formula, space group, system, method, remark, result, measured
(010) monoclinic Cs2TlAs surface, #11, 7.5 Å film, PBEsol, -, valence band maximum below the vacuum level 2.54 eV, -
trigonal CdHg3Zn2S6, #156, "Mg-on-Zn substitution (Mg(Zn)) (site 2 of 2), 1 in 6", HSE06, doubtful: it includes the strain energy of another functional's geometry, ΔE_sub -1.35 eV, -
Sn4S4TeSe3, Pm, -, LDA, doubtful: it includes the strain energy of another functional's geometry, enthalpy of mixing ΔH_mix from the Pmc21 end members SnSSe and SnSTe 7.642 meV/atom, -
tetragonal NbVAl6, #123, -, r²SCAN+SOC, -, N(E) within ~0.4 eV of E_F 0.196 states/eV per atom, -
cubic Sr2MoAlO6, #225, "neutral missing O atom (v(O)), 40-atom cell", r2SCAN, -, average outward movement of the atoms coordinating the defect site 0.029 Å; maximum displacement of a host atom from its unrelaxed position 0.130 Å, -
ScHfPt6, P4/mmm, "neutral Pt vacancy (next to 4 Hf and 8 Pt), 32-atom cell, from the pure elements", r²SCAN+SOC, doubtful: it includes the strain energy of another functional's geometry, formation energy E_f 2.12 eV, -
tetragonal ScZrGe, #129, -, PBEsol, -, computed band-gap energy 0.00 eV, -
tetragonal La3RhSe2, #139, -, r²SCAN+SOC, doubtful: it includes the strain energy of another functional's geometry, E_form -1.73 eV/atom, -
(001) monoclinic silver antimony sulfide surface, #13, 5.4 Å film, HSEsol, -, E_vac − E_CBM 4.18 eV, -
famatinite Cu3SbS4, #121, "Mn-on-Sb substitution (Mn(Sb)), 1 in 4", MS1, doubtful: it includes the strain energy of another functional's geometry, ΔE_sub -1.32 eV, -
Cu3AuAg6, C2, -, PBEsol, "doubtful: the k-mesh, or the interpolation on it, may be too coarse", N(E) within ~0.4 eV of E_F 0.270 states/eV per atom, -
(100) orthorhombic Ti3Ta surface, #44, 4.2 Å film, PBEsol, -, WF 3.56 eV, -
(110) tetragonal Pt2Ag3 surface, #84, 8.9 Å film, vdW-DF3-opt1, doubtful: it includes the strain energy of another functional's geometry, surface energy 1.83 J/m², -
TiPd3Zn2, P4/mmm, -, HSE06, -, computed band-gap energy 0.00 eV, -
rhombohedral YPd4Al3, #166, "neutral missing Pd atom (v(Pd)) (14-fold site), 32-atom cell, from the pure elements", r²SCAN+SOC, doubtful: it includes the strain energy of another functional's geometry, formation energy E_f 1.98 eV, -
alpha-lead(II) oxide, #129, "Ni-on-Pb substitution (Ni(Pb)), 1 in 16", HSEsol, -, computed largest eigenvalue gap in the neighborhood of the Fermi level 2.082 eV; computed gap between the highest occupied and lowest unoccupied levels 2.082 eV, "undoped PbO (α, P4/nmm): band gap = 1.96 eV (direct)"
MnCo2Ge, Fm-3m, "Ti substituting for Ge, 1 in 8", r2SCAN, doubtful, N(E) within ~0.4 eV of E_F 0.391 states/eV per atom; spin polarisation near the Fermi level 55.26 %; net μ_spin per cell 40.03 μB; largest on-site spin moment 3.344 μB, -
rhombohedral Hf3ZrSe4H8, #160, -, PBEsol, -, Hill shear modulus 75.53 GPa; Young's modulus (Voigt–Reuss–Hill average) 185.5 GPa; elastic modulus C11 241.3 GPa; elastic modulus C12 66.91 GPa; elastic modulus C13 38.25 GPa; elastic modulus C33 252.5 GPa, -
In2AlN2As, Imm2, "(100) surface, 5.5 Å film", HSE06, -, E_vac − E_CBM 4.34 eV, -
orthorhombic Ga4NP3, #25, "Ge-on-P substitution (Ge(P)) (site 1 of 2), 1 in 12", HSE06, -, computed gap between the highest occupied and lowest unoccupied levels 0.000 eV, -
tetragonal Cu6MnWSe8, #115, -, r²SCAN+rVV10, -, largest on-site spin moment 3.585 μB, -
(11-20) rhombohedral thallium hexafluoroarsenate surface, #148, 7.6 Å film, PBEsol, -, computed band-gap energy 4.50 eV, -
Zr2CoAl8, P4/mmm, -, r2SCAN, -, cell parameter a 4.092 Å; cell parameter along the c axis 10.74 Å, -
Mg12AuIn3, P4/mmm, "Cd substituting for In (site 1 of 2), 1 in 6", r²SCAN+SOC, doubtful, N(E) within ~0.4 eV of E_F 0.404 states/eV per atom, -
InAl3Ga2PAs5, Cm, -, PBEsol, -, E_form -0.36 eV/atom, -
tetragonal Sr5Cu2O8, #139, "neutral Cu self-interstitial (Cu(i)), 45-atom cell", PBEsol+DMFT, -, largest local d moment surviving at long times in the paramagnet 0.411 μB; instantaneous d-shell moment (maximum over sites) 0.899 μB, -
orthorhombic MgYAl4, #71, -, HSE06, -, computed band-gap energy 0.00 eV, -
orthorhombic bilayer strontium ruthenate, #68, -, PBEsol+DMFT, -, largest local d moment surviving at long times in the paramagnet 1.250 μB; instantaneous d-shell moment (maximum over sites) 1.867 μB, -
CsNa2CuS2, I4mm, "neutral S vacancy (site 2 of 2), 30-atom cell, from the pure elements", HSE06, doubtful: it includes the strain energy of another functional's geometry, formation energy E_f 3.81 eV, -
WNi6Ga, P4/mmm, "neutral W vacancy, 32-atom cell", PBEsol, -, N(E) within ~0.4 eV of E_F 0.765 states/eV per atom, -
(10-11) rhombohedral AgCu8 surface, #148, 15.1 Å film, EAM (force field), -, surface energy 1.50 J/m², -
monoclinic ZrTiPd2Si4, #6, -, r²SCAN+rVV10, doubtful: it includes the strain energy of another functional's geometry, E_form -0.52 eV/atom, -